Calculated properties

formula; symmetry; measured; functional; E_form [eV per atom]
GaCrMoTe₄; P3m1, trigonal; -; r2SCAN+rVV10; -0.2
gamma-LiFeO2; I41/amd; LiFeO2 (cubic, Fm-3m): formation enthalpy -1.993 eV/atom (298 K); r2SCAN+U; -1.9
LaThCo₄B₄; Cmmm, orthorhombic; -; r2SCAN; -0.4
SnMo3SiN5; P-1; -; r2SCAN+rVV10; -0.7